First-principles data

1. half-Heusler MnPtSb, substitutional Pb impurity at the Sb site (Pb_{Sb}), 1-in-8 replacement: PBE a 6.240 angstrom, average distance from the dopant site to its 4 nearest neighbors 2.776 angstrom, volume change per atom 0.612 %
2. NiSi in Pmmn, Pt substituting for Ni, 1 in 16: PBEsol a 2.984 angstrom, b lattice parameter 3.286 angstrom, unit cell dimension c 4.697 angstrom, average distance from the dopant site to its 10 nearest neighbors 2.551 angstrom, volume change per atom 1.940 %